Simulation summary

- GaAs(110) clean surface, reaction Ga(CH3)3(g) → Ga(CH3)2* + CH3* (dissociative adsorption; Ga(CH3)2 goes to the As atom and CH3 to the In atom) at two bonded surface atoms (bare In and bare As), in-plane supercell area 1.35 nm²: r2SCAN+rVV10 r(Ga-As), bond formed, in the product geometry 2.42 Å, r(C-In), bond formed, in the product geometry 2.17 Å